First-principles data

GaN(11-20) (clean surface), reaction Zn(C2H5)2(g) → ZnC2H5* + C2H5* (dissociative adsorption; ZnC2H5 goes to the N atom and C2H5 to the Ga atom) at two bonded surface atoms (bare Ga and bare N), simulation cell of area 1.14 nm² | r2SCAN+rVV10 | equilibrium length of the product's newly created Zn-N bond: 1.86 Å | equilibrium length of the product's newly created C-Ga bond: 1.97 Å